Computed values

We ran DFT-r2SCAN on FeCl2 (Pnnm) (transition: Néel) and found that its energy cost of spin disorder is 26 meV per spin, its fraction of the local moment magnitude retained in the spin-disordered state is 101 % and its pressure change ΔP induced by magnetic disorder is 0.3 GPa.